Calculated properties

Crystal	Space group	Case	Method	Remark	Result
GaN	-	Sc incorporated on the Ga sublattice complexed with a Ga-site vacancy, charge 0, spin 3/2, about Cs symmetry, nucleus: Sc with 4 N at 1.99 to 2.11 Å, part of the defect, 4.63 Å from the atom with the most spin	DFT-HSE06	not checked against measurements; the sign means little, as η is near 1	eQV_zz/h at the ⁴⁵Sc nucleus 13.2 MHz; EFG asymmetry parameter η 0.96
monoclinic HfO2	P21/c	Sc incorporated on the Hf sublattice complexed with Zr incorporated on the Hf sublattice, charge 0, spin 1/2, about C1 symmetry, nucleus: Sc with 7 O at 2.06 to 2.33 Å, part of the defect, 2.19 Å from the atom with the most spin	PBEsol on HSE06 geometries	not checked against measurements	eQV_zz/h at the ⁴⁵Sc nucleus -10.0 MHz